Calculated properties

| Crystal | Case | Functional | Remark | Result |
|---|---|---|---|---|
| amorphous InGaZnO4 of low density (5.24 g/cm³) | O atom (bonded to 1 In, 1 Ga and 1 Zn; 3.11 Å from the defect) at an O vacancy (charge 0; the missing O was bonded to 1 In, 1 Ga and 1 Zn; nearest metals Zn at 1.6 Å, Ga at 1.8 Å, In at 2.5 Å, Zn at 2.6 Å and In at 3.1 Å) | r2SCAN | such values missed their lab check; a learned potential made the glass | ¹⁷O NMR quadrupolar coupling parameter C_Q 5.35 MHz; asymmetry parameter of the nuclear quadrupole interaction 0.47 |
| amorphous InGaZnO_x (In/Ga/Zn molar ratio 5/1/6) | O atom (bonded to 2 In and 1 Ga; 3.94 Å from the defect) at an O vacancy holding one H (charge -1; as H on metal; the missing O was bonded to 2 In and 2 Zn; nearest metals Zn at 1.8 Å, In at 2.0 Å, Zn at 2.3 Å, In at 2.7 Å and In at 3.7 Å) | HSE06 on r2SCAN geometries | such values missed their lab check; a learned potential made the glass; it may ionize in a larger cell; metals trap two of the electrons, and in HSE06 such forms are almost never as stable as charge +1 | ¹⁷O NMR quadrupolar coupling parameter C_Q 3.58 MHz |
| indium zinc oxide (amorphous, 2 In per 1 Zn) | O atom (bonded to 1 In and 3 Zn; 3.24 Å from the defect) at an O vacancy (charge +2; the missing O was bonded to 3 In; nearest metals In at 2.2 Å, In at 2.4 Å, In at 2.6 Å, In at 3.2 Å and Zn at 3.3 Å) | LAK on r2SCAN geometries | such values missed their lab check; a learned potential made the glass | ¹⁷O NMR quadrupolar coupling parameter C_Q 1.53 MHz |
| amorphous In-Ga-Zn oxide (In:Ga:Zn = 2:1:1) | O atom (bonded to 2 In and 1 Ga; 3.41 Å from the defect) at an O vacancy (charge +2; the missing O was bonded to 2 In, 1 Ga and 1 Zn; nearest metals In at 2.1 Å, Zn at 2.4 Å, Ga at 2.4 Å, In at 2.7 Å and In at 3.5 Å) | LAK on r2SCAN geometries | such values missed their lab check; a learned potential made the glass; the structure isn't a minimum in HSE06 | ¹⁷O NMR quadrupolar coupling parameter C_Q 4.78 MHz |
| amorphous In2O3 (a-In2O3) | O atom (bonded to 4 In; 3.12 Å from the defect) at an O vacancy holding two H (charge 0; as two H on metals; the missing O was bonded to 4 In; nearest metals In at 2.1 Å, In at 2.4 Å, In at 2.7 Å, In at 2.8 Å and In at 3.5 Å) | HSE06 on r2SCAN geometries | such values missed their lab check; a learned potential made the glass; includes a lasting rearrangement of the glass | ¹⁷O NMR quadrupolar coupling parameter C_Q 2.05 MHz |
| amorphous InGaZnO_x (In/Ga/Zn molar ratio 1/3/2) | O atom (bonded to 1 In, 1 Ga and 2 Zn; 2.93 Å from the defect) at an O vacancy holding two H (charge +2; as one H on metal and a hydroxyl; the missing O was bonded to 1 Ga and 3 Zn; nearest metals Ga at 1.7 Å, Zn at 2.1 Å, Zn at 2.2 Å, Zn at 2.7 Å and Ga at 3.0 Å) | LAK on r2SCAN geometries | such values missed their lab check; a learned potential made the glass; includes a lasting rearrangement of the glass | ¹⁷O NMR quadrupolar coupling parameter C_Q -2.73 MHz |
| indium zinc oxide (amorphous, 1 In per 1 Zn) | O atom (bonded to 2 In and 2 Zn at 1.95 to 2.28 Å), sample 4, generated by quenching, no defect introduced | HSE06 on r2SCAN geometries | such values missed their lab check; a learned potential made the glass; the sign means little, as η is near 1 | ¹⁷O NMR quadrupolar coupling parameter C_Q 1.90 MHz |
| amorphous InGaZnO_x (In/Ga/Zn molar ratio 1/2/1) | O atom (bonded to 2 In and 1 Ga at 1.79 to 2.21 Å), sample 3, generated by quenching, no defect introduced | r2SCAN | such values missed their lab check; a learned potential made the glass | ¹⁷O NMR quadrupolar coupling parameter C_Q 3.95 MHz; asymmetry parameter of the nuclear quadrupole interaction 0.89 |
| amorphous InGaZnO_x (In/Ga/Zn molar ratio 3/2/1) | O atom (bonded to 3 In and 1 Zn at 1.91 to 2.33 Å), sample 2, generated by quenching, no defect introduced | r2SCAN | such values missed their lab check; a learned potential made the glass | ¹⁷O NMR quadrupolar coupling parameter C_Q -1.95 MHz; asymmetry parameter of the nuclear quadrupole interaction 0.76 |
| amorphous In-Ga-Zn oxide (In:Ga:Zn = 5:1:3) | O atom (bonded to 1 In, 1 Ga and 2 Zn; 2.56 Å from the defect) at an O vacancy (charge 0; the missing O was bonded to 3 In and 1 Ga; nearest metals In at 2.0 Å, In at 2.1 Å, In at 2.3 Å, Ga at 2.6 Å and In at 3.5 Å) | r2SCAN | such values missed their lab check; a learned potential made the glass; it may ionize in a larger cell | ¹⁷O NMR quadrupolar coupling parameter C_Q 3.68 MHz; asymmetry parameter of the nuclear quadrupole interaction 0.70 |
| gallium zinc oxide (amorphous, 1 Ga per 5 Zn) | O atom (bonded to 1 Ga and 3 Zn at 1.82 to 2.08 Å), sample 2, generated by quenching, no defect introduced | LAK on r2SCAN geometries | such values missed their lab check; a learned potential made the glass | ¹⁷O NMR quadrupolar coupling parameter C_Q -2.51 MHz |
| amorphous InGaZnO_x (In/Ga/Zn molar ratio 4/2/3) | O atom (bonded to 3 In and 1 Ga; 3.54 Å from the defect) at interstitial H (charge +1; as a hydroxyl; nearest metals Zn at 2.5 Å, Zn at 2.5 Å, In at 2.5 Å, Ga at 2.8 Å and Ga at 2.8 Å) | r2SCAN | such values missed their lab check; a learned potential made the glass | ¹⁷O NMR quadrupolar coupling parameter C_Q -2.38 MHz; asymmetry parameter of the nuclear quadrupole interaction 0.66 |
| amorphous Ga2O3 | O atom (bonded to 3 Ga; 2.53 Å from the defect) at an O vacancy holding one H (charge +1; as H on metal; the missing O was bonded to 3 Ga; nearest metals Ga at 1.8 Å, Ga at 1.9 Å, Ga at 2.4 Å, Ga at 3.3 Å and Ga at 3.6 Å) | LAK on r2SCAN geometries | such values missed their lab check; a learned potential made the glass | ¹⁷O NMR quadrupolar coupling parameter C_Q 6.15 MHz |
| amorphous In-Ga-Zn oxide (In:Ga:Zn = 3:1:2) | O atom (bonded to 1 In, 1 Ga and 2 Zn at 1.90 to 2.15 Å), defect-free, quenched sample 6 | r2SCAN with semicore states | such values missed their lab check; a learned potential made the glass | ¹⁷O NMR quadrupolar coupling parameter C_Q -2.20 MHz |
| gallium zinc oxide (amorphous, 5 Ga per 1 Zn) | O atom (bonded to 2 Ga and 1 Zn at 1.82 to 2.09 Å), sample 2, generated by quenching, no defect introduced | r2SCAN | such values missed their lab check; a learned potential made the glass | ¹⁷O NMR quadrupolar coupling parameter C_Q 5.84 MHz; asymmetry parameter of the nuclear quadrupole interaction 0.44 |
| amorphous InGaZnO_x (In/Ga/Zn molar ratio 2/2/1) | O atom (bonded to 1 In, 1 Ga and 1 Zn; 3.51 Å from the defect) at interstitial H (charge +1; as a hydroxyl; nearest metals In at 2.3 Å, Ga at 2.6 Å, In at 2.6 Å, In at 2.7 Å and Ga at 2.9 Å) | r2SCAN | such values missed their lab check; a learned potential made the glass | ¹⁷O NMR quadrupolar coupling parameter C_Q 5.70 MHz; asymmetry parameter of the nuclear quadrupole interaction 0.07 |
| amorphous InGaZnO_x (In/Ga/Zn molar ratio 2/3/1) | O atom (bonded to 2 In and 1 Ga; 3.23 Å from the defect) at interstitial H (charge -1; as a hydroxyl; nearest metals Zn at 2.4 Å, In at 2.5 Å, In at 2.5 Å, In at 2.6 Å and In at 2.9 Å) | r2SCAN | such values missed their lab check; a learned potential made the glass; metals trap two of the electrons, and in HSE06 such forms are almost never as stable as charge +1; includes a lasting rearrangement of the glass | ¹⁷O NMR quadrupolar coupling parameter C_Q 4.78 MHz; asymmetry parameter of the nuclear quadrupole interaction 0.41 |
| amorphous In-Ga oxide (In:Ga = 3:1) | O atom (bonded to 1 In and 2 Ga; to 2 In and 2 Ga without the defect; 2.57 Å from the defect) at an O vacancy holding one H (charge +1; as H on metal; the missing O was bonded to 1 In and 2 Ga; nearest metals Ga at 1.7 Å, In at 2.2 Å, Ga at 2.4 Å, Ga at 2.7 Å and Ga at 3.5 Å) | r2SCAN | such values missed their lab check; a learned potential made the glass | ¹⁷O NMR quadrupolar coupling parameter C_Q 5.31 MHz; asymmetry parameter of the nuclear quadrupole interaction 0.74 |
| indium zinc oxide (amorphous, 1 In per 3 Zn) | O atom (bonded to 2 In and 2 Zn; 3.88 Å from the defect) at interstitial H (charge -1; as a hydroxyl; nearest metals Zn at 2.2 Å, Zn at 2.3 Å, In at 2.5 Å, In at 2.6 Å and In at 2.6 Å) | HSE06 on r2SCAN geometries | such values missed their lab check; a learned potential made the glass; it may ionize in a larger cell; metals trap two of the electrons, and in HSE06 such forms are almost never as stable as charge +1; includes a lasting rearrangement of the glass | ¹⁷O NMR quadrupolar coupling parameter C_Q 1.96 MHz |
| amorphous InGaZnO_x (In/Ga/Zn molar ratio 4/1/1) | O atom (bonded to 1 In, 2 Ga and 1 Zn at 1.87 to 2.23 Å), sample 1, generated by quenching, no defect introduced | HSE06 on r2SCAN geometries | such values missed their lab check; a learned potential made the glass | ¹⁷O NMR quadrupolar coupling parameter C_Q 3.38 MHz |
| amorphous Ga-Zn oxide (Ga:Zn = 1:1) | O atom (bonded to 2 Ga and 1 Zn; 3.85 Å from the defect) at interstitial H (charge +1; as a hydroxyl; nearest metals Ga at 2.4 Å, Ga at 2.5 Å, Ga at 2.5 Å, Zn at 2.6 Å and Zn at 2.7 Å) | LAK on r2SCAN geometries | such values missed their lab check; a learned potential made the glass | ¹⁷O NMR quadrupolar coupling parameter C_Q 5.57 MHz |
| amorphous In-Ga oxide (In:Ga = 1:5) | O atom (bonded to 2 In and 2 Ga; 2.50 Å from the defect) at an O vacancy holding one H (charge +1; as H on metal; the missing O was bonded to 1 In and 3 Ga; nearest metals Ga at 2.0 Å, In at 2.3 Å, Ga at 2.4 Å, Ga at 2.9 Å and In at 3.6 Å) | r2SCAN | such values missed their lab check; a learned potential made the glass | ¹⁷O NMR quadrupolar coupling parameter C_Q -2.62 MHz; asymmetry parameter of the nuclear quadrupole interaction 0.52 |
| amorphous Ga-Zn oxide (Ga:Zn = 2:1) | O atom (bonded to 3 Ga; 3.28 Å from the defect) at an O vacancy holding one H (charge -1; as H on metal; the missing O was bonded to 3 Ga; nearest metals Ga at 1.9 Å, Ga at 1.9 Å, Ga at 2.3 Å, Zn at 3.2 Å and Ga at 3.3 Å) | LAK on r2SCAN geometries | such values missed their lab check; a learned potential made the glass; metals trap two of the electrons, and in HSE06 such forms are almost never as stable as charge +1 | ¹⁷O NMR quadrupolar coupling parameter C_Q 4.01 MHz |
| amorphous InGaZnO_x (In/Ga/Zn molar ratio 2/1/3) | O atom (bonded to 3 In and 1 Zn; 2.52 Å from the defect) at an O vacancy holding one H (charge +1; as H on metal; the missing O was bonded to 1 In and 2 Zn; nearest metals Zn at 2.0 Å, Zn at 2.2 Å, In at 2.5 Å, Zn at 3.0 Å and In at 3.1 Å) | LAK on r2SCAN geometries | such values missed their lab check; a learned potential made the glass; the sign means little, as η is near 1 | ¹⁷O NMR quadrupolar coupling parameter C_Q -1.68 MHz |